Computed values

Q: What does r²SCAN give for a gold dopant on an aluminum site in wurtzite AlN (charge -2)?
A: The minimum gold–nitrogen separation r_min is 2.21 angstrom and the 2nd to 4th shortest Au–N interatomic distance is 2.27 angstrom.